We ran DFT (LDA) on Sr2YAuO6 (Fm-3m) and found that its formation energy is -2.47 eV per atom.